First-principles data

| crystal | case | theory | remark | result |
|---|---|---|---|---|
| one N atom on free-standing graphene with a two-atom vacancy | where it lands | RPBE-D3(0) on r²SCAN+rVV10 geometries | bonds of the sheet break open; the spin state depends on the k-mesh | M_tot (spin) 0.00 Bohr magnetons |
| interstitial C near the interface of nitrided SiO2 on the polar faces of 4H-SiC | 0.6 Å into the amorphous SiO2 from interface 2, the C face, (000-1), of 4H-SiC against nitrided SiO2, bonded to 1 N + 1 O + 1 Si at charge +2, bonded to 1 N + 1 O + 2 Si at charge -2 | DFT-HSE06 | one site in one model | total spin magnetic moment (q = +2) 0.00 Bohr magnetons; shortest bond length of the C atom, to O, charge state +2 1.274 Å; IAO partial charge on C (charge state +2) 0.23 e |
| Si dangling bond with three N back-bonds plus an added S atom near the interface between Si₃N₄ and the polar faces of GaN | 1.0 Å into the amorphous Si3N4 from interface 2, the N face, (000-1), of GaN against Si3N4 | DFT-HSE06 | one site in one model | total spin magnetic moment (q = 0) 1 Bohr magnetons; shortest bond length of the S atom, to Si, charge state 0 2.089 Å; IAO partial charge on S (charge state 0) -0.26 e; largest atomic Hirshfeld spin population, on S, charge state 0 0.55 Bohr magnetons |
| single F atom interacting with a perfect free-standing graphene monolayer | where it lands | HSE06-D3(BJ) on r²SCAN+rVV10 geometries | the spin state depends on the k-mesh | M_tot (spin) 1 Bohr magnetons |
| Se at the site of a nitrogen dangling bond with two Ga neighbours and one Al neighbour, near a SiO₂–polar Al₀.₂₅Ga₀.₇₅N interface | 1.1 Å into the Al0.25Ga0.75N from interface 2, the N face, (000-1), of Al0.25Ga0.75N against SiO2 | DFT-HSE06 | one site in one model | total spin magnetic moment (q = +1) 1 Bohr magnetons; shortest bond length of the Se atom, to Al, charge state +1 2.388 Å; IAO partial charge on Se (charge state +1) 0.16 e; largest atomic Hirshfeld spin population, on Se, charge state +1 0.40 Bohr magnetons |
| O vacancy with added H near the interface of monoclinic HfO₂(001) on amorphous SiO₂ | 0.5 Å into the monoclinic HfO2 from interface 2 | DFT-HSE06 | one site in one model; the passivant doesn't stay bonded at the defect; its depth differs with its charge | total spin magnetic moment (q = +3) 0.00 Bohr magnetons; shortest bond length of the H atom, to O, charge state +3 0.969 Å; IAO partial charge on H (charge state +3) 0.41 e |
| Pt_Si–H complex near the SiO₂/Si(001) interface (model 3) | 3.4 Å into the Si from interface 1 | DFT-HSE06 | one site in one model | total spin magnetic moment (q = +1) 0.00 Bohr magnetons |
| N on O's site with added H near the interface of amorphous Al2O3 on bixbyite In2O3(001) | 7.2 Å into the bixbyite In2O3 from interface 1 | DFT-HSE06 | one site in one model; the passivant doesn't stay bonded at the defect; its depth differs with its charge | total spin magnetic moment (q = +6) 0.00 Bohr magnetons |
| V_O defect in the interface region of a-La₂O₃ on a-HfO₂ | 3.2 Å into the amorphous HfO2 from interface 2, at a site bonded to 3 Hf | DFT-HSE06 | one site in one model | total spin magnetic moment (q = -1) 1 Bohr magnetons; nearest Hf–Hf spacing across the vacancy for q = -1 3.22 Å; largest atomic Hirshfeld spin population, on Hf, charge state -1 0.40 Bohr magnetons |
| free-standing graphene with a four-atom hole (one C and its three neighbours) | in a periodic sheet of 68 atoms | HSE06-D3(BJ) on r²SCAN+rVV10 geometries | the spin state depends on the k-mesh | M_tot (spin) 1 Bohr magnetons |
| O monovacancy near the interface of SnO(001) capped with amorphous Al₂O₃ | 2.8 Å into the SnO from interface 2, at a site bonded to 4 Sn | HSE06+D3(BJ) | one site in one model | total spin magnetic moment (q = +2) 0.00 Bohr magnetons; nearest Sn–Sn spacing across the vacancy for q = +2 3.86 Å |
| isolated Ge atom dissolved in a-SiOₓ of composition x = 1.5 | charge +1, mean over cells' lowest sites | DFT-r2SCAN | the glass is a bond-switching model; charge or spin leaves the guest in some cells | total spin moment of the cell 1 Bohr magnetons |
| SiO₂ on Si₀.₇₅Ge₀.₂₅(001) with the in-plane lattice parameter of the Si₀.₇₅Ge₀.₂₅ fixed to that of Si | Si dangling bond (backed by two Si and one Ge, a centre of the Pb family) with added OH near the interface, 0.9 Å into the Si0.75Ge0.25 from interface 1 | DFT-HSE06 | one site in one model | total spin magnetic moment (q = 0) 0.00 Bohr magnetons |
| zinc substituting for hafnium near the interface of amorphous HfO₂ on amorphous InGa₃Zn₂O₈ | 5.6 Å into the amorphous HfO2 from interface 2, at a site bonded to 7 O | DFT-HSE06 | one site in one model | total spin magnetic moment (q = +1) 1 Bohr magnetons; shortest bond length of the Zn atom, to O, charge state +1 1.954 Å; IAO partial charge on Zn (charge state +1) 1.54 e; largest atomic Hirshfeld spin population, on O, charge state +1 0.51 Bohr magnetons |
| nitrogen-vacancy–hydrogen complex near the interface of Si₃N₄-capped polar Al₀.₂₅Ga₀.₇₅N | 1.2 Å into the amorphous Si3N4 from interface 1, the metal face, (0001), of Al0.25Ga0.75N against Si3N4 | DFT-HSE06 | one site in one model; the passivant doesn't stay bonded at the defect; its depth differs with its charge | total spin magnetic moment (q = +4) 0.00 Bohr magnetons; shortest bond length of the H atom, to N, charge state +4 1.013 Å; IAO partial charge on H (charge state +4) 0.28 e |
| C_O-H complex near the a-HfO₂/a-InGaZnO₄ interface | 6.7 Å into the amorphous InGaZnO4 from interface 1 | DFT-HSE06 | one site in one model | total spin magnetic moment (q = -1) 0.00 Bohr magnetons |